Computed values

## CoNi4 in I4/m, No. 87, (101) face, film thickness 8.8 Å
DFT (r2SCAN) results
work function Φ: 4.4 eV

## Ba5Ag2Sn in Fmmm, No. 69, neutral vacant Ag site (Vac_Ag) (site 1 of 2), 32-atom simulation cell, with respect to the elemental phases
WC results
remark: doubtful: it includes the strain energy of another functional's geometry
E_form: 1.4 eV

## Y2RuNi in Fm-3m, No. 225
DFT-PBEsol results
DOS near E_F (about ±0.4 eV): 0.545 states/eV per atom

## Zr2WSi2 in P4/mbm, No. 127
OFR2 results
E_f: -0.7 eV/atom

## MoRu2Al in P4/mmm, No. 123, (110) face, film thickness 4.2 Å
DFT-PBEsol results
surface energy σ: 2.7 J/m2

## K2HgGeSe4 in I-42m, No. 121, (100) face, film thickness 11.9 Å
vdW-DF3-opt1 results
conduction band minimum below the vacuum level: 4.0 eV

## BeTlCl3 in C2/m, No. 12, (110) face, film thickness 13.6 Å
DFT (r2SCAN) results
surface energy σ: 0.1 J/m2

## PtPd3Ag2 in P2_1/m, No. 11, (100) face, film thickness 7.9 Å
hybrid DFT (HSE06) results
work function Φ: 5.1 eV

## Ga7P3As3Sb in Cm, No. 8, neutral vacant P site (Vac_P) (site 2 of 3), 42-atom simulation cell, with respect to the elemental phases
DFT-PBEsol results
remark: doubtful: it relaxed to a cell whose proportions differ from the given one's by over 8%
E_form: 3.1 eV

## V15W in Cmmm, No. 65, Ti-for-vanadium substitution (Ti_V) (site 4 of 7), x_Ti = 3.33%
hybrid DFT (HSE06) results
DOS near E_F (about ±0.4 eV): 1.021 states/eV per atom

## MoBiF6 in R-3, Pb substituting for Bi, 1 in 4
DFT (r2SCAN) results
calculated largest gap near E_F: 1.897 eV
calculated E_gap (HOMO-LUMO): 0.000 eV

## BaSr2AlO in P4/mmm
DFT (LDA) results
cell volume per atom: 27 Å³/atom

## NiAs-type AlP in P63/mmc
DFT-PBEsol results
DOS near E_F (about ±0.4 eV): 0.200 states/eV per atom

## Cu2HgSiS4 in Pmn2_1, No. 31, Mo-for-Hg substitution (Mo_Hg), 1/4 substitution
OFR2 results
total spin magnetic moment of the cell: 2 Bohr magnetons
largest single-site spin moment (m_max): 1.410 Bohr magnetons

## In5AlAs3Sb3 in Amm2, No. 38, (010) face, film thickness 8.6 Å
DFT (r2SCAN) results
remark: doubtful: it includes the strain energy of another functional's geometry
surface energy σ: 0.3 J/m2

## Mn2CoAl in F-43m, No. 216
DFT (r2SCAN) results
largest single-site spin moment (m_max): 3.664 Bohr magnetons

## MnSb2O6 in P-31m, (11-20) surface, 7.8 Å film
DFT (r2SCAN) results
⟨d_NN⟩: 1.967 Å
vertical distance between the film's topmost and bottommost nuclei: 7.077 Å
shortest interatomic distance: 1.874 Å

## In4Bi in C2/m, No. 12, (010) face, film thickness 7.0 Å
DFT-PBEsol results
⟨d_NN⟩: 3.163 Å
vertical distance between the film's topmost and bottommost nuclei: 4.861 Å
shortest interatomic distance: 3.115 Å

## SnPt3Se8 in P-3m1, As substituting for Se (site 1 of 4), 1 in 32
rVV10 results
DOS near E_F (about ±0.4 eV): 0.245 states/eV per atom

## Rb2FeSe2O6 in R-3m, No. 166, neutral vacant Se site (Vac_Se), 44-atom simulation cell, with respect to the elemental phases
MS0 results
remark: doubtful: it includes the strain energy of another functional's geometry
E_form: 0.9 eV

## Zr3TaC2N2 in R-3m, neutral C vacancy, 32-atom cell
HISS results
DOS near E_F (about ±0.4 eV): 0.242 states/eV per atom

## Sr3CaO4 in Pm-3m, No. 221, S-for-O substitution (S_O) (next to 6 Sr), 1/16 substitution
DFT-PBEsol results
ΔE_sub: 3.0 eV

## Cd2Hg3S3Se2 in Imm2, No. 44, (010) face, film thickness 6.3 Å
DFT-PBEsol results
surface energy σ: 0.3 J/m2

## TaWMo3S10 in Cm, sheet, 2 layers
rVV10 results
work function Φ: 5.9 eV

## inverse perovskite Sr3SnO, Lu-for-Sr substitution (Lu_Sr), x_Lu = 8.33%
DFT (r2SCAN) results
a: 5.104 Å
average nearest-neighbor distance at the 2-coordinate dopant site: 2.248 Å
relative variation of the volume per atom: -2.456 %

## NdSF in P4/nmm, No. 129, (001) face, film thickness 20.4 Å
SevenNet-l3i5 (machine-learned potential) results
surface energy σ: 0.5 J/m2

## Y4ScSe7 in Cm, neutral Se vacancy (site 4 of 7), 36-atom cell, from the pure elements
DFT-PBEsol results
E_form: 4.0 eV

## TaVRuAl in F-43m, No. 216
DFT (r2SCAN) results
cell volume per atom: 15 Å³/atom

## MgCuAs in P3m1, No. 156, (11-20) face, film thickness 8.2 Å
hybrid DFT (HSE06) results
calculated smallest valence-to-conduction band gap at the same k-point: 0.651 eV

## tetradymite-type Bi2Te2Se, Re-for-Bi substitution (Re_Bi), 1/14 substitution
r2SCAN+rVV10 results
total spin magnetic moment of the cell: 2 Bohr magnetons
largest single-site spin moment (m_max): 1.458 Bohr magnetons

## Zr2PdAl3 in R-3m
rVV10 results
DOS near E_F (about ±0.4 eV): 0.876 states/eV per atom

## Ca3Au2Zn2Sb4 in P-3m1, neutral Ca vacancy (12-fold site), 44-atom cell
hybrid DFT (HSE06) results
DOS near E_F (about ±0.4 eV): 0.121 states/eV per atom